Simulation summary

At the DFT-HSE06 level, CuAl2Se3I (#1) shows a calculated E_gap of 3.01 eV.
At the DFT-HSE06 level, ordered Mg0.5Zn0.5SiAs2 (#82) shows a calculated E_gap of 1.81 eV.